First-principles data

DFT (r2SCAN) predicts that YPtSn2 in Cmcm has an intensity reflection coefficient at 450 nm of 49 %, an intensity reflection coefficient at 550 nm of 51 %, an intensity reflection coefficient at 633 nm of 52 % and an intensity reflection coefficient at 650 nm of 52 %. hybrid DFT (HSE06) predicts that CsNpPo2 in P63/mmc has a theoretical smallest direct gap of 1.62 eV. DFT (r2SCAN) predicts that Sc2MgInC in P4/mmm has an intensity reflection coefficient at 450 nm of 41 %, an intensity reflection coefficient at 550 nm of 39 %, an intensity reflection coefficient at 633 nm of 44 % and an intensity reflection coefficient at 650 nm of 45 %. DFT (r2SCAN) predicts that Y4N3 in I4/mmm has an intensity reflection coefficient at 450 nm of 28 %, an intensity reflection coefficient at 550 nm of 19 %, an intensity reflection coefficient at 633 nm of 23 % and an intensity reflection coefficient at 650 nm of 22 %. DFT (r2SCAN) gives Co3GaAl2 in P4/mmm a minimum cobalt–aluminum bond distance d_min of 2.46 angstrom and a minimum cobalt–gallium bond distance d_min of 2.46 angstrom. hybrid DFT (HSE06) predicts that CeTe2Br2 in C2/m has a maximum magnitude of the atomic-sphere moment μ(Ce) of 0.90 μ_B. r²SCAN+U predicts that Mn6TiO12 in P-1 has an effective mass of electrons of 2.10 m0. r²SCAN+rVV10 predicts that ordered PbI1.5Br0.5 in P63mc has a density of states effective mass for electrons of 0.64 m0, an effective density of states in the conduction band at 300 K of 1.3e+19 cm⁻³, an energy offset of the second conduction band from the first of 0.00 eV, a hole effective mass m_p* of 2.9 m0, a hole DOS mass m_dh of 2.5 m0 and a N_v at 300 K of 9.7e+19 cm⁻³.